Formula & Symmetry & Theory & Result \\
\hline
NbNa$_2$CsSe$_4$ & I-42m, #121 & the Bethe-Salpeter equation (on r2SCAN's bands) & total oscillator strength of the lowest bright exciton 0.50 per nm³; energy of the lowest singlet exciton relative to the lowest triplet 152.9 meV; f$_{osc}$ (first bright exciton, optimal polarization) 1.5 per nm³; S$_1$ exciton binding energy (BSE) 0.893 eV; first bright exciton energy above S$_1$ 232 meV; splitting between the lowest singlet and the first non-dark singlet 0.000 meV \\
scheelite-type VLuO$_4$ & I4$_1$/a, #88 & the Bethe-Salpeter equation (on r2SCAN's bands) & total oscillator strength of the lowest bright exciton 0.41 per nm³; energy of the lowest singlet exciton relative to the lowest triplet 144.3 meV; f$_{osc}$ (first bright exciton, optimal polarization) 1.2 per nm³; S$_1$ exciton binding energy (BSE) 0.991 eV; first bright exciton energy above S$_1$ 399 meV \\
KH$_4$ClF$_4$ & I4$_1$/a, #88 & the Bethe-Salpeter equation (on r2SCAN's bands) & total oscillator strength of the lowest bright exciton 1.09 per nm³; energy of the lowest singlet exciton relative to the lowest triplet 306.6 meV; f$_{osc}$ (first bright exciton, optimal polarization) 3.3 per nm³; S$_1$ exciton binding energy (BSE) 2.071 eV; first bright exciton energy above S$_1$ 0.000 meV; splitting between the lowest singlet and the first non-dark singlet 0.000 meV \\
antifluorite K$_2$S & - & the Bethe-Salpeter equation (on r2SCAN's bands) & total oscillator strength of the lowest bright exciton 3.77 per nm³; f$_{osc}$ (first bright exciton, optimal polarization) 3.8 per nm³; S$_1$ exciton binding energy (BSE) 0.702 eV; first bright exciton energy above S$_1$ 0.000 meV; splitting between the lowest singlet and the first non-dark singlet 0.000 meV \\
ScNaRb$_2$Cl$_6$ & Fm-3m, #225 & the Bethe-Salpeter equation (on r2SCAN's bands) & total oscillator strength of the lowest bright exciton 1.58 per nm³; energy of the lowest singlet exciton relative to the lowest triplet 126.7 meV; f$_{osc}$ (first bright exciton, optimal polarization) 1.6 per nm³; S$_1$ exciton binding energy (BSE) 1.958 eV; first bright exciton energy above S$_1$ 445 meV \\
TlCsF$_3$ & Fm-3m, #225 & the Bethe-Salpeter equation (on r2SCAN's bands) & total oscillator strength of the lowest bright exciton 4.21 per nm³; energy of the lowest singlet exciton relative to the lowest triplet 435.2 meV; S$_1$ exciton binding energy (BSE) 0.962 eV; first bright exciton energy above S$_1$ 85 meV \\
ScNaK$_2$O$_3$ & Cmme, #67 & the Bethe-Salpeter equation (on r2SCAN's bands) & total oscillator strength of the lowest bright exciton 0.55 per nm³; energy of the lowest singlet exciton relative to the lowest triplet 108.7 meV; f$_{osc}$ (first bright exciton, optimal polarization) 1.7 per nm³; S$_1$ exciton binding energy (BSE) 0.784 eV; first bright exciton energy above S$_1$ 97 meV; splitting between the lowest singlet and the first non-dark singlet 97 meV \\
K3SbS4 & I-43m & the Bethe-Salpeter equation (on r2SCAN's bands) & total oscillator strength of the lowest bright exciton 2.04 per nm³; energy of the lowest singlet exciton relative to the lowest triplet 337.1 meV; f$_{osc}$ (first bright exciton, optimal polarization) 2.0 per nm³; S$_1$ exciton binding energy (BSE) 1.057 eV; offset of the lowest optically bright exciton above S$_1$ 459 meV \\
PtF4 & Fdd2 & the Bethe-Salpeter equation (on r2SCAN's bands) & total oscillator strength of the lowest bright exciton 0.11 per nm³; energy of the lowest singlet exciton relative to the lowest triplet 448.7 meV; f$_{osc}$ (first bright exciton, optimal polarization) 0.3 per nm³; S$_1$ exciton binding energy (BSE) 2.143 eV; offset of the lowest optically bright exciton above S$_1$ 245 meV; splitting between the lowest singlet and the first non-dark singlet 223 meV \\
scheelite-type WPbO$_4$ & I4$_1$/a, #88 & the Bethe-Salpeter equation (on r2SCAN's bands) & total oscillator strength of the lowest bright exciton 5.20 per nm³; energy of the lowest singlet exciton relative to the lowest triplet 132.7 meV; S$_1$ exciton binding energy (BSE) 0.572 eV; first bright exciton energy above S$_1$ 0.000 meV \\
TiP$_2$O$_6$F$_2$ & P-3m1, #164 & the Bethe-Salpeter equation (on r2SCAN's bands) & total oscillator strength of the lowest bright exciton 0.44 per nm³; energy of the lowest singlet exciton relative to the lowest triplet 33.3 meV; f$_{osc}$ (first bright exciton, optimal polarization) 0.7 per nm³; S$_1$ exciton binding energy (BSE) 1.341 eV; first bright exciton energy above S$_1$ 556 meV \\
Rb$_2$TeO$_3$ & C2/m, #12 & the Bethe-Salpeter equation (on r2SCAN's bands) & total oscillator strength of the lowest bright exciton 0.40 per nm³; energy of the lowest singlet exciton relative to the lowest triplet 737.8 meV; f$_{osc}$ (first bright exciton, optimal polarization) 1.2 per nm³; S$_1$ exciton binding energy (BSE) 1.842 eV; first bright exciton energy above S$_1$ 0.000 meV \\
ReNCl$_4$ & I4, #79 & the Bethe-Salpeter equation (on r2SCAN's bands) & total oscillator strength of the lowest bright exciton 3.52 per nm³; energy of the lowest singlet exciton relative to the lowest triplet 515.8 meV; f$_{osc}$ (first bright exciton, optimal polarization) 5.3 per nm³; S$_1$ exciton binding energy (BSE) 0.891 eV; first bright exciton energy above S$_1$ 360 meV \\
NbCeSrKO$_6$ & F-43m, #216 & the Bethe-Salpeter equation (on r2SCAN's bands) & total oscillator strength of the lowest bright exciton 1.89 per nm³; energy of the lowest singlet exciton relative to the lowest triplet 2.9 meV; f$_{osc}$ (first bright exciton, optimal polarization) 1.9 per nm³; S$_1$ exciton binding energy (BSE) 0.846 eV; first bright exciton energy above S$_1$ 318 meV \\
Cu$_2$SO$_4$ & Fddd, #70 & the Bethe-Salpeter equation (on r2SCAN's bands) & total oscillator strength of the lowest bright exciton 0.85 per nm³; energy of the lowest singlet exciton relative to the lowest triplet 1020.0 meV; f$_{osc}$ (first bright exciton, optimal polarization) 2.6 per nm³; S$_1$ exciton binding energy (BSE) 0.487 eV; first bright exciton energy above S$_1$ 137 meV \\
β-Zn$_2$SeO$_3$Cl$_2$ & - & the Bethe-Salpeter equation (on r2SCAN's bands) & total oscillator strength of the lowest bright exciton 0.38 per nm³; energy of the lowest singlet exciton relative to the lowest triplet 718.9 meV; f$_{osc}$ (first bright exciton, optimal polarization) 1.1 per nm³; S$_1$ exciton binding energy (BSE) 1.187 eV; first bright exciton energy above S$_1$ 74 meV; splitting between the lowest singlet and the first non-dark singlet 25 meV \\
ZrRbS$_2$F & P2$_1$/m, #11 & the Bethe-Salpeter equation (on r2SCAN's bands) & total oscillator strength of the lowest bright exciton 1.65 per nm³; energy of the lowest singlet exciton relative to the lowest triplet 82.9 meV; f$_{osc}$ (first bright exciton, optimal polarization) 5.0 per nm³; S$_1$ exciton binding energy (BSE) 0.703 eV; first bright exciton energy above S$_1$ 271 meV; splitting between the lowest singlet and the first non-dark singlet 271 meV \\
MgSe2O5 & Pbcn & the Bethe-Salpeter equation (on r2SCAN's bands) & total oscillator strength of the lowest bright exciton 1.26 per nm³; energy of the lowest singlet exciton relative to the lowest triplet 369.1 meV; f$_{osc}$ (first bright exciton, optimal polarization) 3.8 per nm³; S$_1$ exciton binding energy (BSE) 0.842 eV; first bright exciton energy above S$_1$ 102 meV; splitting between the lowest singlet and the first non-dark singlet 102 meV \\
Cs3AlGe2O7 & C2/c & the Bethe-Salpeter equation (on r2SCAN's bands) & total oscillator strength of the lowest bright exciton 0.35 per nm³; energy of the lowest singlet exciton relative to the lowest triplet 251.5 meV; f$_{osc}$ (first bright exciton, optimal polarization) 1.0 per nm³; S$_1$ exciton binding energy (BSE) 0.960 eV; first bright exciton energy above S$_1$ 36 meV; splitting between the lowest singlet and the first non-dark singlet 36 meV \\
TiNa$_4$O$_4$ & Cmcm, #63 & the Bethe-Salpeter equation (on r2SCAN's bands) & total oscillator strength of the lowest bright exciton 0.29 per nm³; energy of the lowest singlet exciton relative to the lowest triplet 184.8 meV; f$_{osc}$ (first bright exciton, optimal polarization) 0.9 per nm³; S$_1$ exciton binding energy (BSE) 1.466 eV; first bright exciton energy above S$_1$ 402 meV; splitting between the lowest singlet and the first non-dark singlet 188 meV \\
BaYZn3GaO7 & P63mc & the Bethe-Salpeter equation (on r2SCAN's bands) & total oscillator strength of the lowest bright exciton 0.75 per nm³; f$_{osc}$ (first bright exciton, optimal polarization) 1.1 per nm³; S$_1$ exciton binding energy (BSE) 0.331 eV; first bright exciton energy above S$_1$ 4 meV; splitting between the lowest singlet and the first non-dark singlet 4 meV \\
VCs$_3$O$_3$Se & R3c, #161 & the Bethe-Salpeter equation (on r2SCAN's bands) & total oscillator strength of the lowest bright exciton 0.42 per nm³; energy of the lowest singlet exciton relative to the lowest triplet 253.4 meV; f$_{osc}$ (first bright exciton, optimal polarization) 1.2 per nm³; S$_1$ exciton binding energy (BSE) 2.111 eV; offset of the lowest optically bright exciton above S$_1$ 397 meV \\
Pb$_2$BO$_3$Br & P321, #150 & the Bethe-Salpeter equation (on r2SCAN's bands) & total oscillator strength of the lowest bright exciton 3.88 per nm³; energy of the lowest singlet exciton relative to the lowest triplet 198.1 meV; f$_{osc}$ (first bright exciton, optimal polarization) 5.8 per nm³; S$_1$ exciton binding energy (BSE) 0.485 eV; first bright exciton energy above S$_1$ 0.000 meV \\
Hg2SbF7 & C2/m & the Bethe-Salpeter equation (on r2SCAN's bands) & total oscillator strength of the lowest bright exciton 4.55 per nm³; energy of the lowest singlet exciton relative to the lowest triplet 761.7 meV; f$_{osc}$ (first bright exciton, optimal polarization) 13.7 per nm³; S$_1$ exciton binding energy (BSE) 1.172 eV; first bright exciton energy above S$_1$ 0.000 meV \\